Relaxed structures from a DFT study of a Si vacancy near the interface of Si2N2O on Si(001)

They can include metastable forms and reference structures, such as a clean host or a free molecule. Learned potentials proposed many of the starting structures, and made any amorphous part.

A periodic cell (H16N100O50Si321), relaxed in HSE06:
487
Lattice="11.5491 11.5491 0 -11.5491 11.5491 0 -0.0578 0.2343 28.0609" pbc="T T T"
O -4.201 7.481 0.095
O 7.339 7.472 0.101
N -0.211 0.219 0.175
N -0.211 11.765 0.166
N -8.034 14.861 0.378
N 3.515 14.862 0.376
Si -4.998 11.487 0.678
Si 6.554 11.492 0.684
Si -2.036 15.45 0.73
Si -2.024 3.895 0.752
Si -5.659 7.62 0.864
Si 5.88 7.62 0.871
Si 1.38 7.739 0.928
Si -10.157 11.87 0.901
Si 1.391 11.867 0.893
Si 5.11 15.23 0.949
Si 1.372 19.301 0.913
Si -1.834 11.634 0.981
Si 9.719 11.644 0.995
Si -6.441 15.227 0.953
Si -1.062 19.352 1.027
Si -1.048 7.758 1.058
Si 2.089 15.555 1.146
Si 2.092 4.003 1.156
Si -9.642 9.794 2.047
Si 1.907 9.79 2.047
Si -5.579 9.636 2.097
Si 5.971 9.639 2.101
Si -5.725 13.342 2.134
Si 5.831 13.348 2.134
Si -1.919 17.407 2.092
Si 5.586 5.695 2.211
Si -1.874 5.815 2.169
Si 5.608 17.247 2.2
Si -1.992 2.049 2.283
Si -1.777 9.658 2.256
Si -2.006 13.596 2.255
Si -1.77 21.229 2.281
Si 1.69 2.068 2.429
Si 1.943 5.955 2.392
Si 1.686 13.618 2.416
Si 1.935 17.515 2.369
Si -7.641 9.745 3.382
Si 3.908 9.742 3.386
Si -3.886 5.794 3.476
Si -7.731 13.444 3.51
Si 3.818 13.448 3.496
Si -3.897 17.357 3.452
Si -3.751 9.601 3.564
Si 7.795 9.613 3.579
Si 0.105 9.722 3.627
Si -3.906 13.531 3.6
Si 7.646 13.531 3.61
Si -0.066 17.307 3.595
Si 0.121 21.295 3.644
Si -0.004 5.706 3.691
Si 3.832 5.894 3.732
Si -0.176 13.572 3.747
Si 3.841 17.463 3.694
Si -0.155 2.027 3.783
Si -3.843 3.922 4.924
Si -3.858 7.696 4.922
Si 0.001 7.739 4.938
Si -7.68 7.882 4.915
Si 3.87 7.879 4.927
Si -7.714 11.57 4.902
Si -3.832 11.567 4.903
Si 3.84 11.578 4.895
Si 7.714 11.574 4.924
Si -7.7 15.389 4.92
Si 3.854 15.415 4.873
Si -3.852 15.482 4.899
Si -3.865 19.245 4.918
Si -0.018 19.294 4.91
Si -0.025 11.605 5.018
Si -0.053 15.482 5.048
Si 0.002 0.074 5.058
Si 0.046 3.86 5.183
Si -5.776 11.6 6.245
Si -1.938 7.738 6.306
Si 1.936 7.746 6.292
Si -5.779 7.8 6.3
Si 5.772 7.796 6.308
Si -1.962 11.587 6.335
Si 1.935 11.594 6.303
Si 5.769 11.605 6.264
Si 9.597 11.586 6.348
Si 1.946 15.42 6.27
Si -5.776 15.483 6.255
Si -1.987 15.484 6.335
Si 5.765 15.479 6.26
Si -1.943 19.291 6.296
Si 1.917 19.286 6.253
Si -1.961 3.916 6.363
Si -9.582 11.59 6.361
Si 2.073 3.722 6.491
Si 1.96 5.78 7.643
Si 5.742 5.836 7.645
Si -5.725 13.549 7.562
Si 5.784 13.554 7.618
Si 1.94 17.35 7.609
Si 5.739 17.391 7.638
Si 1.874 21.182 7.632
Si -1.916 1.979 7.687
Si -1.951 5.831 7.701
Si -5.803 9.727 7.658
Si -1.976 9.67 7.686
Si 1.899 9.672 7.666
Si 5.759 9.719 7.67
Si 9.571 9.665 7.689
Si -1.955 13.545 7.655
Si 1.938 13.526 7.651
Si -1.958 17.386 7.689
Si -9.363 13.3 8.001
Si 0.042 1.959 9.038
Si -3.897 5.837 9.028
Si 0.019 5.786 8.996
Si 3.836 5.812 9.032
Si -3.905 9.728 9.043
Si -0.026 9.684 9.022
Si 3.826 9.719 9.027
Si -7.762 9.777 8.98
Si -0.009 13.547 8.992
Si -3.884 13.567 9.003
Si 3.86 13.582 8.997
Si 7.686 13.553 9.024
Si 0.011 17.343 8.981
Si -3.894 17.388 9.028
Si 3.821 17.395 9.007
Si -0.031 21.228 9.021
Si 7.652 9.721 9.057
Si -7.961 11.946 10.021
Si 0.001 7.717 10.324
Si -7.739 7.807 10.31
Si 3.827 7.761 10.341
Si -0.004 19.265 10.32
Si -0.005 3.884 10.408
Si -3.914 7.776 10.351
Si 7.641 7.768 10.361
Si -0.042 11.643 10.357
Si 11.463 11.617 10.393
Si -3.932 11.686 10.381
Si 3.818 11.685 10.367
Si 7.633 11.667 10.412
Si -0.009 15.445 10.395
Si -3.89 15.459 10.408
Si 3.813 15.476 10.409
Si 7.661 15.456 10.414
Si 3.806 3.945 10.466
Si -1.945 7.737 11.63
Si -5.988 11.813 11.56
Si -1.941 19.279 11.637
Si 5.719 7.744 11.711
Si -5.85 7.766 11.685
Si 1.913 7.766 11.694
Si 9.562 11.647 11.749
Si -1.972 11.666 11.711
Si 1.889 11.722 11.717
Si -9.671 11.753 11.665
Si 1.912 19.325 11.681
Si -1.942 3.896 11.764
Si 1.881 3.911 11.83
Si 5.703 11.69 11.775
Si -1.942 15.446 11.758
Si -5.816 15.454 11.787
Si 1.891 15.459 11.809
Si 5.726 15.452 11.784
Si -1.946 9.672 12.931
Si -9.642 9.777 12.912
Si -5.934 9.787 12.859
Si 1.891 9.753 12.949
Si 5.685 9.692 12.992
Si -1.941 21.199 12.958
Si -1.983 5.87 13.052
Si 1.91 5.889 13.123
Si -5.811 17.39 13.113
Si -1.981 17.412 13.056
Si 1.917 17.436 13.104
Si 5.73 17.399 13.094
Si -1.911 13.535 13.169
Si 9.638 13.536 13.18
Si -5.868 13.568 13.206
Si 5.705 13.579 13.249
Si -9.683 13.551 13.251
Si 1.876 13.555 13.255
Si -3.948 9.614 14.12
Si 7.655 9.552 14.214
Si -7.788 9.727 14.305
Si 3.757 9.707 14.336
Si -0.02 9.84 14.269
Si 0.002 21.401 14.255
Si -3.892 5.807 14.446
Si -0.071 6.009 14.391
Si -0.06 17.555 14.38
Si 3.844 5.811 14.505
Si -3.85 13.493 14.492
Si 7.715 13.508 14.522
Si -3.882 17.342 14.463
Si 3.844 17.367 14.497
Si -0.048 2.048 14.686
Si -7.778 13.543 14.687
Si 3.776 13.544 14.702
Si -0.048 13.599 14.681
Si -3.91 11.384 15.572
Si 7.649 11.384 15.593
Si -0.022 19.57 15.648
Si -3.986 7.809 15.666
Si 3.764 7.814 15.718
Si 7.592 7.761 15.735
Si -0.04 8.017 15.664
Si 3.766 19.379 15.693
Si -0.01 4.2 15.841
Si -0.007 15.751 15.839
Si -3.753 3.92 15.884
Si 3.787 11.448 15.907
Si -7.764 11.453 15.895
Si -0.118 11.504 15.936
Si -3.758 15.446 15.878
Si -0.116 23.052 15.935
Si 3.796 4.007 16.073
Si 3.801 15.565 16.074
Si -2.03 8.256 16.876
Si -5.717 10.703 16.884
Si 5.836 10.697 16.893
Si -1.995 19.794 16.898
Si -5.911 8.192 17.038
Si 1.839 7.873 17.079
Si 5.643 8.182 17.057
Si -2.196 11.137 17.146
Si 1.847 19.428 17.071
Si 9.361 11.135 17.159
Si -5.666 15.219 17.223
Si 5.889 15.223 17.224
Si -1.836 4.449 17.292
Si 1.79 4.646 17.318
Si -9.726 11.112 17.257
Si 1.821 11.109 17.26
Si -1.836 15.987 17.29
Si 1.794 16.199 17.316
N 1.68 6.306 18.019
N 1.899 9.451 17.98
N -2.464 9.612 18.031
N 9.1 9.606 18.04
O -2.281 12.565 17.992
O 9.289 12.563 18.007
N 1.683 17.862 18.015
N 1.901 21.002 17.977
H -1.53 3.384 18.267
N -5.47 13.747 18.258
N 6.087 13.748 18.257
H -1.516 14.92 18.259
Si -1.793 6.61 18.431
O -6.227 7.26 18.395
O 5.316 7.262 18.418
Si -1.781 18.149 18.446
O 1.489 3.502 18.477
O 1.496 15.052 18.473
N -9.615 12.211 18.605
N 1.934 12.21 18.608
N -5.252 16.241 18.617
N 6.305 16.242 18.619
Si -5.399 12.05 18.722
Si 6.154 12.051 18.726
N -3.295 7.179 19.069
N -3.287 18.723 19.075
Si 1.726 2.212 19.418
Si 5.493 5.978 19.415
Si 1.73 13.762 19.415
Si 5.498 17.532 19.406
Si -3.252 8.87 19.462
Si 8.303 8.865 19.468
Si -2.707 13.014 19.479
Si 8.847 13.011 19.488
Si -4.915 14.814 19.501
Si 6.642 14.815 19.502
N -0.534 7.057 19.612
N -6.693 11.22 19.601
N 4.859 11.22 19.605
N -0.529 18.596 19.632
Si 1.109 6.558 19.672
Si 1.659 9.456 19.686
Si -8.236 11.896 19.71
Si 3.316 11.895 19.711
Si 1.116 18.109 19.671
Si 1.659 21.005 19.683
H -3.646 6.698 19.891
O -4.735 9.403 19.922
O 6.819 9.399 19.926
N -4.057 12.035 19.871
N 7.494 12.034 19.875
H -3.648 18.239 19.89
N 4.1 5.136 19.99
O 0.085 9.657 20.039
N -8.183 13.605 19.964
N 3.371 13.605 19.96
N -3.313 14.571 19.96
N 8.241 14.568 19.967
N 4.106 16.687 19.984
O 0.085 21.2 20.035
N 2.106 7.908 20.334
N 2.11 19.459 20.332
O -1.429 12.728 20.431
O 10.118 12.721 20.448
N -9.023 10.628 20.608
N 2.531 10.626 20.61
Si -0.706 8.4 20.708
Si -6.035 10.022 20.747
Si 5.516 10.02 20.749
Si -7.438 14.969 20.657
Si 4.117 14.97 20.651
Si -0.703 19.947 20.715
N 1.332 5.318 20.78
O -5.289 6.484 20.812
O 6.261 6.476 20.82
O -5.847 14.675 20.838
O 5.707 14.675 20.837
N 1.342 16.866 20.774
N 0.802 2.495 20.932
N -2.322 8.803 20.924
N 0.806 14.046 20.928
N -2.319 20.35 20.933
Si 2.991 5.478 21.235
Si 2.999 17.028 21.231
N -6.819 8.599 21.43
N 4.731 8.597 21.432
Si -0.706 2.068 21.592
Si -4.055 11.89 21.587
Si 7.495 11.888 21.592
Si -0.705 13.62 21.581
Si -3.117 3.261 21.681
Si -3.117 14.812 21.674
O -1.508 3.493 21.788
Si 1.335 3.904 21.786
Si 3.079 8.133 21.8
O -1.507 15.045 21.777
Si 1.342 15.454 21.782
Si 3.08 19.684 21.798
N 3.051 3.885 21.871
N 3.059 15.435 21.868
N -5.522 11.143 21.988
N 6.028 11.14 21.991
H -3.859 4.432 22.127
Si -5.642 7.453 22.097
Si 5.906 7.45 22.101
H -3.857 15.983 22.123
O -0.047 8.162 22.176
O -0.04 19.723 22.184
Si -9.126 10.776 22.284
Si 2.425 10.774 22.285
N -2.839 10.98 22.336
N 8.709 10.978 22.344
N 3.069 6.584 22.508
Si -2.864 9.296 22.47
Si 8.685 9.294 22.477
N -3.506 13.319 22.481
N 8.041 13.317 22.488
N 3.072 18.134 22.504
N -4.377 8.473 22.732
N 7.172 8.469 22.737
O -7.934 11.716 22.74
O 3.617 11.71 22.749
O -10.467 11.435 22.842
O 1.084 11.436 22.837
N 2.578 9.249 22.984
N -8.967 9.252 22.983
N -0.795 1.42 23.212
Si -6.413 11.874 23.226
Si 5.138 11.871 23.23
N -0.794 12.972 23.201
N 0.8 4.257 23.438
Si -2.407 12.267 23.401
Si 9.14 12.266 23.409
N -6.385 13.585 23.39
N 5.167 13.582 23.39
H -5.51 14.087 23.41
H 6.041 14.085 23.408
N 0.804 15.811 23.431
N -6.161 6.388 23.464
N 5.385 6.389 23.468
H -4.755 8.803 23.62
H 6.795 8.796 23.625
Si -0.459 8.061 23.741
Si -0.458 19.617 23.747
Si 0.814 1.09 23.891
O -3.601 6.051 23.869
N -1.815 9.126 23.904
Si 0.815 12.643 23.883
O -3.602 17.596 23.877
N -1.817 20.676 23.913
Si 3.776 5.976 23.986
N -1.023 6.489 23.959
N -9.353 13.683 23.966
N 2.197 13.686 23.959
Si 3.78 17.525 23.982
N -1.023 18.044 23.959
Si -7.682 14.157 24.306
Si 3.869 14.156 24.303
N 3.492 4.319 24.44
Si -0.237 5.09 24.432
N 3.496 15.868 24.437
Si -0.235 16.644 24.424
Si -5.019 5.981 24.619
Si 2.18 9.344 24.642
Si -5.023 17.527 24.623
Si 2.187 20.895 24.641
Si 1.887 3.69 24.68
Si 1.89 15.241 24.675
Si -2.346 5.932 24.838
N 0.871 8.197 24.842
N -6.132 11.36 24.822
N 5.423 11.362 24.827
Si -2.344 17.484 24.841
N 0.875 19.752 24.842
H -9.791 10.68 24.94
H 1.744 10.676 24.937
N -3.012 11.575 24.904
N 8.535 11.577 24.914
N -1.677 4.35 25.04
N -1.673 15.9 25.03
H -6.342 10.421 25.132
H 5.221 10.422 25.14
Si -2.331 10.04 25.273
Si 9.213 10.041 25.282
O -5.004 16.041 25.268
O 6.563 16.048 25.273
N 3.206 6.793 25.402
O 0.565 12.266 25.442
N 3.209 18.342 25.398
O -10.983 12.26 25.451
O -8.106 9.297 25.743
O 3.431 9.298 25.749
O -5.111 7.148 25.758
O 6.438 7.141 25.765
N 0.695 5.504 25.867
Si 1.511 6.971 25.872
N 0.697 17.056 25.861
Si 1.515 18.523 25.867
N -7.417 13.627 25.973
N 4.133 13.627 25.97
O -3.445 9.195 26.114
O 8.096 9.194 26.12
Si -6.12 12.532 26.071
Si 5.434 12.537 26.073
N -4.673 13.509 26.146
O -2.647 6.679 26.248
N 6.88 13.515 26.152
N 1.646 3.232 26.347
O -1.125 10.489 26.275
N -1.746 13.286 26.334
N 9.806 13.29 26.342
N 1.648 14.782 26.341
O -2.642 18.231 26.254
O -1.13 22.041 26.284
Si -3.282 12.53 26.374
Si 8.271 12.535 26.383
Si -1.777 3.434 26.472
Si -0.564 12.023 26.541
Si 10.984 12.024 26.549
Si -1.777 14.979 26.457
Si -3.847 7.716 26.602
Si -4.661 15.171 26.619
Si 6.895 15.177 26.627
Si -3.849 19.262 26.609
Si 3.538 7.943 26.655
Si 3.544 19.491 26.65
Si -8.598 13.973 27.156
Si 2.951 13.974 27.152
Si 0.815 4.408 27.268
Si 0.812 15.957 27.26
N -3.161 3.877 27.403
N 1.981 7.649 27.398
N -3.164 15.425 27.38
N 1.983 19.207 27.389
O -6.089 11.674 27.465
O 5.466 11.68 27.468
O -5.743 15.758 27.623
O 5.8 15.764 27.616
N -0.744 3.985 27.714
O -6.847 8.001 27.741
O 4.699 8.01 27.743
H -1.523 8.062 27.706
N -0.748 15.532 27.702
H -1.537 19.736 27.681
O -9.136 12.556 27.8
O 2.413 12.555 27.794
N -3.398 11.835 28.008
N 8.155 11.845 28.021

A periodic cell (H16N100O50Si321, charge -1, net moment 1 μB), relaxed in HSE06:
487
Lattice="11.5491 11.5491 0 -11.5491 11.5491 0 -0.0578 0.2343 28.0609" pbc="T T T"
O -4.212 7.487 0.094
O 7.332 7.468 0.1
N -0.22 11.762 0.171
N 11.329 11.759 0.174
N -8.041 14.854 0.382
N 3.507 14.858 0.375
Si -2.034 3.888 0.747
Si -5.006 11.487 0.687
Si 6.543 11.484 0.682
Si -2.044 15.441 0.742
Si -5.671 7.626 0.866
Si 5.876 7.609 0.877
Si 1.372 7.732 0.932
Si -10.166 11.863 0.904
Si 1.384 11.861 0.898
Si 5.102 15.227 0.95
Si 1.356 19.293 0.918
Si -1.843 11.63 0.989
Si 9.706 11.631 0.992
Si -6.448 15.218 0.963
Si -1.085 19.327 1.044
Si -1.062 7.766 1.051
Si 2.082 15.548 1.15
Si 2.084 3.993 1.161
Si -1.896 5.821 2.142
Si -5.59 9.637 2.108
Si 5.96 9.63 2.103
Si -9.655 9.787 2.055
Si 1.898 9.783 2.052
Si -5.735 13.336 2.15
Si 5.818 13.341 2.132
Si -1.941 17.381 2.129
Si 5.58 5.685 2.222
Si 5.59 17.249 2.196
Si -2.008 2.038 2.274
Si -1.79 9.657 2.271
Si -2.02 13.588 2.269
Si -1.791 21.213 2.28
Si 1.681 2.058 2.434
Si 1.937 5.945 2.398
Si 1.677 13.612 2.42
Si 1.923 17.509 2.374
Si -7.652 9.749 3.398
Si 3.899 9.73 3.393
Si -3.9 5.788 3.46
Si -7.741 13.436 3.527
Si 3.808 13.441 3.499
Si -3.928 17.308 3.507
Si -3.767 9.604 3.585
Si 7.778 9.591 3.585
Si 0.098 9.717 3.633
Si -3.918 13.516 3.622
Si 7.633 13.516 3.607
Si -0.07 17.298 3.61
Si 0.097 21.284 3.642
Si -0.035 5.716 3.663
Si 3.83 5.877 3.745
Si 3.829 17.463 3.7
Si -0.176 2.018 3.772
Si -0.182 13.565 3.754
Si -3.87 3.917 4.909
Si -3.858 7.681 4.916
Si -0.002 7.731 4.94
Si -7.683 7.882 4.927
Si 3.866 7.865 4.936
Si -7.719 11.57 4.931
Si -3.86 11.564 4.94
Si 3.829 11.568 4.899
Si 7.698 11.556 4.924
Si -7.711 15.375 4.947
Si 3.837 15.412 4.875
Si -3.877 19.223 4.935
Si -0.022 19.29 4.922
Si -0.019 0.061 5.048
Si -0.031 11.598 5.025
Si -3.925 15.425 4.983
Si -0.012 3.879 5.136
Si -0.072 15.473 5.058
Si -1.998 3.922 6.346
Si -1.94 7.735 6.306
Si 1.933 7.738 6.301
Si -5.773 7.773 6.299
Si 5.76 7.753 6.328
Si -5.792 11.61 6.308
Si -1.967 11.583 6.344
Si 1.929 11.59 6.31
Si 5.756 11.58 6.269
Si 9.579 11.583 6.345
Si 1.93 15.419 6.276
Si -2.005 15.472 6.348
Si 5.748 15.461 6.256
Si -1.949 19.284 6.308
Si 1.917 19.306 6.274
Si 1.987 3.76 6.42
Si -9.615 11.617 6.354
Si -5.85 15.348 6.392
Si 1.953 5.769 7.647
Si 5.759 13.535 7.617
Si 1.935 17.354 7.614
Si 5.739 17.369 7.639
Si -1.957 5.828 7.699
Si -5.766 9.698 7.657
Si -1.969 9.664 7.691
Si 1.903 9.664 7.67
Si 5.758 9.688 7.676
Si 9.576 9.665 7.693
Si -1.963 13.538 7.669
Si 1.924 13.523 7.658
Si 9.574 13.538 7.67
Si -5.827 17.329 7.67
Si -1.967 17.378 7.701
Si 1.879 21.221 7.654
Si -9.502 13.402 7.903
Si -5.926 13.416 7.855
Si -7.716 9.633 8.942
Si -0.037 1.985 8.999
Si -3.897 5.831 9.031
Si 0.012 5.784 8.998
Si -0.018 9.682 9.027
Si 3.829 9.659 9.036
Si -3.88 13.539 9.012
Si -0.017 13.546 8.999
Si 3.847 13.543 8.998
Si 7.654 13.549 9.019
Si 0.008 17.348 8.987
Si 3.822 17.34 9.005
Si -3.903 17.366 9.044
Si -0.028 21.251 9.035
Si 3.823 5.69 9.061
Si -3.882 9.729 9.063
Si 7.656 9.712 9.06
Si -7.744 13.03 9.675
Si 0.005 7.715 10.328
Si 3.826 7.68 10.345
Si 0.008 19.277 10.32
Si 3.825 19.288 10.309
Si -0.036 0.108 10.383
Si -0.005 3.885 10.41
Si -3.906 7.769 10.354
Si 7.645 7.757 10.364
Si -0.012 11.641 10.363
Si 3.835 11.641 10.367
Si -3.874 11.68 10.418
Si 7.652 11.664 10.41
Si -3.894 15.435 10.423
Si -0.008 15.448 10.4
Si 3.814 15.435 10.412
Si 7.66 15.451 10.415
Si -7.745 15.305 10.501
Si -9.5 11.926 11.454
Si -5.972 11.872 11.481
Si -1.939 7.735 11.635
Si -1.931 19.285 11.635
Si 5.722 7.736 11.715
Si -5.839 7.779 11.688
Si 1.916 7.765 11.7
Si -1.924 11.659 11.727
Si 1.914 11.723 11.72
Si 9.599 11.657 11.731
Si 1.928 19.37 11.677
Si -1.94 3.898 11.764
Si 5.723 11.687 11.772
Si -1.94 15.447 11.764
Si -5.812 15.457 11.825
Si 1.894 15.472 11.81
Si 5.728 15.454 11.785
Si 1.877 3.925 11.858
Si -5.922 9.842 12.806
Si -9.574 9.917 12.78
Si -1.93 9.667 12.942
Si -1.914 21.214 12.946
Si 5.698 9.691 12.988
Si 1.903 9.755 12.951
Si -1.978 5.869 13.056
Si 1.908 5.899 13.134
Si -5.798 17.393 13.128
Si -1.971 17.418 13.056
Si 5.737 17.408 13.091
Si 1.925 17.466 13.094
Si -1.898 1.988 13.177
Si -9.682 13.545 13.233
Si -1.894 13.537 13.176
Si -5.831 13.556 13.214
Si 5.715 13.581 13.246
Si 1.888 13.565 13.254
Si -3.952 9.625 14.097
Si 7.676 9.559 14.202
Si 0.068 21.447 14.186
Si 3.771 9.71 14.336
Si -7.777 9.762 14.255
Si -0.006 9.837 14.277
Si -3.888 5.811 14.447
Si -0.069 6.012 14.398
Si -0.047 17.571 14.375
Si 3.849 5.819 14.511
Si -3.829 13.499 14.507
Si 7.725 13.512 14.516
Si -3.868 17.348 14.469
Si 3.849 17.383 14.491
Si -0.034 2.052 14.682
Si -7.767 13.549 14.667
Si -0.033 13.606 14.683
Si 3.787 13.552 14.7
Si -3.899 11.383 15.567
Si 7.656 11.39 15.585
Si 0.009 19.611 15.605
Si -3.984 7.821 15.653
Si 3.774 7.82 15.721
Si -0.033 8.018 15.672
Si -3.938 19.322 15.73
Si 3.77 19.41 15.661
Si -0.004 4.2 15.843
Si 0.006 15.763 15.834
Si -3.744 3.922 15.883
Si -7.758 11.463 15.876
Si -0.11 11.509 15.936
Si 3.794 11.455 15.905
Si -3.739 15.451 15.885
Si -0.104 23.057 15.916
Si 3.804 4.005 16.067
Si 3.81 15.577 16.067
Si -2.031 8.26 16.872
Si -5.714 10.711 16.873
Si 5.845 10.702 16.887
Si -1.967 19.819 16.874
Si -5.911 8.204 17.021
Si 1.847 7.877 17.081
Si 5.657 8.187 17.053
Si -2.191 11.136 17.144
Si 9.373 11.146 17.145
Si 1.857 19.443 17.054
Si -9.717 11.12 17.244
Si -5.657 15.223 17.217
Si 5.895 15.23 17.218
Si -1.828 4.452 17.294
Si 1.799 4.648 17.314
Si 1.827 11.113 17.258
Si -1.82 15.999 17.289
Si 1.804 16.208 17.309
N 1.69 6.309 18.021
N 1.904 9.457 17.983
N -2.461 9.614 18.034
N 9.116 9.62 18.032
O -2.276 12.566 17.992
O 9.297 12.571 18.001
N 1.692 17.875 18.004
N 1.907 21.011 17.973
H -1.526 3.393 18.277
N -5.466 13.75 18.257
N 6.087 13.754 18.255
H -1.498 14.943 18.271
Si -1.793 6.614 18.427
O -6.229 7.264 18.38
O 5.327 7.267 18.416
Si -1.761 18.167 18.423
O 1.496 3.508 18.48
O 1.508 15.062 18.471
N -9.608 12.216 18.601
N 1.938 12.215 18.608
N -5.247 16.244 18.617
N 6.307 16.248 18.616
Si -5.395 12.052 18.715
Si 6.156 12.056 18.719
N -3.272 18.738 19.048
N -3.294 7.181 19.072
Si 1.73 2.215 19.415
Si 5.499 5.981 19.412
Si 1.734 13.769 19.411
Si 5.497 17.54 19.396
Si -3.251 8.873 19.46
Si 8.312 8.876 19.453
Si -2.705 13.015 19.477
Si 8.849 13.017 19.481
Si -4.912 14.816 19.499
Si 6.641 14.821 19.499
N -0.531 7.062 19.61
N -6.689 11.224 19.599
N 4.862 11.224 19.601
N -0.52 18.608 19.621
Si 1.111 6.561 19.668
Si 1.662 9.46 19.686
Si -8.231 11.901 19.705
Si 3.318 11.9 19.71
Si 1.124 18.118 19.66
Si 1.666 21.013 19.677
H -3.642 6.699 19.894
O -4.732 9.404 19.928
O 6.826 9.403 19.922
N -4.056 12.036 19.87
N 7.497 12.038 19.87
H -3.635 18.243 19.856
N 4.105 5.142 19.993
O 0.089 9.661 20.044
N -8.18 13.608 19.967
N 3.373 13.609 19.962
N -3.31 14.571 19.96
N 8.24 14.572 19.965
N 4.107 16.694 19.981
O 0.093 21.209 20.04
N 2.108 7.912 20.335
N 2.116 19.465 20.328
O -1.429 12.73 20.433
O 10.118 12.726 20.445
N -9.017 10.634 20.607
N 2.534 10.63 20.61
Si 4.118 14.977 20.649
Si -0.705 8.402 20.706
Si -6.035 10.028 20.745
Si 5.521 10.022 20.742
Si -7.434 14.973 20.656
Si -0.698 19.951 20.709
N 1.333 5.322 20.78
O -5.294 6.492 20.807
O -5.844 14.679 20.838
O 5.707 14.683 20.836
N 1.343 16.875 20.768
O -5.278 18.03 20.815
N 0.804 2.498 20.931
N -2.319 8.807 20.924
N 0.806 14.053 20.924
N -2.315 20.355 20.923
Si 2.992 5.482 21.233
Si 2.999 17.035 21.227
N -6.819 8.606 21.433
N 4.735 8.598 21.428
Si -0.705 2.072 21.589
Si -4.055 11.893 21.585
Si 7.496 11.891 21.585
Si -0.703 13.623 21.58
Si -3.117 3.262 21.678
Si -3.116 14.813 21.673
O -1.508 3.496 21.787
Si 1.337 3.908 21.784
Si 3.082 8.136 21.798
O -1.507 15.047 21.779
Si 1.341 15.463 21.776
Si 3.08 19.689 21.797
N 3.053 3.89 21.87
N 3.058 15.442 21.865
N -5.523 11.148 21.989
N 6.029 11.143 21.987
H -3.858 4.433 22.126
Si -5.644 7.457 22.095
Si 5.91 7.45 22.097
H -3.857 15.984 22.121
O -0.047 8.161 22.177
O -0.043 19.716 22.18
Si -9.127 10.78 22.282
Si 2.426 10.777 22.286
N -2.841 10.982 22.337
N 8.71 10.98 22.338
N 3.068 6.588 22.507
Si -2.864 9.297 22.469
Si 8.687 9.295 22.468
N -3.507 13.321 22.482
N 8.041 13.318 22.486
N 3.071 18.139 22.503
N -4.374 8.469 22.734
N 7.177 8.467 22.734
O 3.617 11.717 22.747
O -10.467 11.441 22.838
O 1.084 11.435 22.84
O -7.934 11.714 22.75
N -8.975 9.255 22.981
N 2.584 9.252 22.986
N -0.797 1.423 23.21
Si -6.412 11.875 23.23
Si 5.139 11.874 23.227
N -0.795 12.973 23.201
N 0.8 4.261 23.436
Si -2.409 12.269 23.401
Si 9.138 12.266 23.406
N -6.386 13.585 23.394
N 5.164 13.585 23.391
H -5.512 14.09 23.413
H 6.038 14.089 23.413
N 0.802 15.815 23.429
N -6.164 6.39 23.463
N 5.384 6.389 23.465
H -4.739 8.778 23.634
H 6.809 8.782 23.63
Si -0.461 8.062 23.741
Si -0.463 19.611 23.742
Si 0.811 1.093 23.89
O -3.604 6.047 23.874
N -1.816 9.128 23.904
Si 0.812 12.642 23.885
O -3.608 17.589 23.877
N -1.819 20.675 23.906
Si 3.775 5.977 23.985
N -1.027 6.491 23.963
N -9.356 13.686 23.966
N 2.193 13.688 23.96
Si 3.776 17.528 23.982
N -1.031 18.04 23.958
Si -7.685 14.156 24.309
Si 3.864 14.156 24.303
N 3.491 4.32 24.441
Si -0.239 5.091 24.431
N 3.491 15.87 24.437
Si -0.24 16.641 24.424
Si -5.024 5.978 24.62
Si 2.182 9.342 24.643
Si -5.027 17.525 24.624
Si 2.176 20.894 24.638
Si 1.885 3.693 24.682
Si 1.885 15.243 24.676
Si -2.349 5.932 24.842
N 0.871 8.197 24.84
N -6.131 11.359 24.827
N 5.418 11.36 24.823
Si -2.35 17.479 24.841
N 0.868 19.745 24.838
H -9.813 10.675 24.937
H 1.747 10.675 24.939
N -3.015 11.577 24.905
N 8.53 11.573 24.909
N -1.679 4.348 25.038
N -1.677 15.896 25.034
H -6.346 10.422 25.135
H 5.213 10.421 25.133
Si -2.336 10.041 25.272
Si 9.21 10.038 25.276
O -5.011 16.043 25.277
O 6.551 16.043 25.27
N 3.203 6.793 25.402
O -10.989 12.263 25.449
O 0.558 12.263 25.444
N 3.204 18.343 25.399
O -8.121 9.299 25.743
O -5.115 7.143 25.759
O 6.434 7.144 25.761
O 3.43 9.295 25.754
N 0.692 5.502 25.867
Si 1.508 6.969 25.872
N 0.692 17.052 25.861
Si 1.509 18.519 25.868
N -7.423 13.623 25.975
N 4.125 13.623 25.97
O -3.453 9.193 26.107
O 8.096 9.189 26.117
Si -6.124 12.531 26.076
Si 5.425 12.532 26.073
N -4.678 13.508 26.149
N 6.872 13.51 26.149
N 1.643 3.231 26.347
O -2.651 6.679 26.252
O -1.131 10.489 26.276
N -1.751 13.286 26.338
N 9.798 13.285 26.339
N 1.64 14.78 26.341
O -2.651 18.225 26.252
O -1.132 22.037 26.277
Si -3.286 12.53 26.378
Si 8.262 12.529 26.38
Si -1.783 3.429 26.467
Si -0.57 12.022 26.545
Si 10.979 12.021 26.548
Si -1.784 14.979 26.465
Si -3.853 7.716 26.604
Si -4.668 15.17 26.627
Si 6.887 15.172 26.623
Si -3.854 19.26 26.61
Si 3.534 7.937 26.659
Si 3.532 19.495 26.653
Si -8.605 13.968 27.159
Si 2.943 13.97 27.153
Si 0.809 4.404 27.27
Si 0.805 15.954 27.264
N -3.168 3.873 27.393
N 1.974 7.646 27.399
N -3.17 15.423 27.387
N 1.972 19.204 27.391
O -6.095 11.675 27.47
O 5.456 11.672 27.465
O -5.751 15.75 27.632
O 5.795 15.757 27.616
N -0.751 3.978 27.71
O -6.855 8.013 27.737
O 4.693 7.994 27.748
H -1.53 8.104 27.698
N -0.756 15.534 27.709
H -1.557 19.696 27.695
O -9.147 12.55 27.799
O 2.403 12.551 27.794
N -3.405 11.834 28.012
N 8.144 11.835 28.014
